{"formula": "InGaZnO4 quenched into the amorphous state at 270 K ps⁻¹", "case": "O atom (bonded to 2 In, 1 Ga and 1 Zn at 1.92 to 2.28 Å), undefected host, quenched structure no. 8", "xc": "HSE06 on r²SCAN geometries", "remark": "such values missed their lab check; a learned potential made the glass", "¹⁷O C_Q [MHz]": 3.10}